hexagonal calcium niobium boride (CaNbB4) (space group No. 191) by GGA-PBEsol -> magnetic moment 0.00 μB/atom
ZnHfF6 (space group Fm-3m) by r²SCAN+rVV10 -> magnetic moment 0.00 μB/atom
cubic barium palladium silicide (BaPdSi) (space group No. 198) by r²SCAN -> magnetic moment 0.00 μB/atom
orthorhombic samarium oxide (Sm2O3) (space group No. 71) by r²SCAN+rVV10 (remark: 4f moments left out) -> magnetic moment 0.00 μB/atom
hexagonal Mn5Sn3 intermetallic (space group No. 193) by r²SCAN (remark: the magnetic order is undecided) -> magnetic moment 1.43 μB/atom [experiment: Mn5Sn3 (hexagonal NiIn type, P63/mmc): saturation moment per atom 0.769 μB]
orthorhombic lead titanium oxide (Pb3TiO5) (space group No. 62) by r²SCAN -> magnetic moment 0.00 μB/atom
rhombohedral cadmium hafnium oxide (CdHfO3) (space group No. 148) by r²SCAN -> magnetic moment 0.00 μB/atom
monoclinic TlZnPO4 (space group No. 4) by HSE -> magnetic moment 0.00 μB/atom
tetragonal ordered Ba0.5Ca0.5O2 (space group No. 123) by r²SCAN -> magnetic moment 0.00 μB/atom
cubic cobalt tin boride (Co21Sn2B6) (space group No. 225) by r²SCAN -> magnetic moment 0.92 μB/atom [experiment: saturation moment per atom 0.514 μB (tau (Cr23C6 type), per Co atom, extrapolated to 0 K and infinite field)]
chalcopyrite ZnSiAs2 (space group I-42d) by r²SCAN+rVV10 -> magnetic moment 0.00 μB/atom
monoclinic copper tantalum telluride (CuTa2Te4) (space group No. 6) by r²SCAN+rVV10 -> magnetic moment 0.00 μB/atom